{"formula": "tetragonal BaPt2As (barium platinum arsenide)", "sg": "I-42d, #122", "xc": "HSE06", "theoretical bandgap [eV]": 0.0}